Calculated properties

r2SCAN meta-GGA predicts that HfNb₂Al₂ (space group P4/mbm, no. 127) has a nearest-neighbour spacing d(Al–Al) of 2.51 angstrom, a minimum niobium–aluminum bond distance d_min of 2.69 angstrom and a minimum hafnium–aluminum bond distance d_min of 2.85 angstrom.

r2SCAN meta-GGA gives NaLi₂PaS₄ (space group P2/m, no. 10) a minimum protactinium–sulfur bond distance d_min of 2.55 angstrom, a minimum lithium–sulfur bond distance d_min of 2.56 angstrom and a minimum sodium–sulfur bond distance d_min of 2.75 angstrom.